According to BEEF-vdW, PbSnZnRh4Fe [I-4m2, No. 119] (remark: doubtful: it includes the strain energy of another functional's geometry) has an energy of mixing from FeRh4ZnPb2 and FeRh4ZnSn2 in the P4/mmm structure of 1.952 meV/atom.
At the HSE06 level, PbSn3Zn2Rh8Fe2 [I4/mmm, No. 139] (remark: doubtful: it includes the strain energy of another functional's geometry) shows an energy of mixing from FeRh4ZnPb2 and FeRh4ZnSn2 in the P4/mmm structure of 3.184 meV/atom.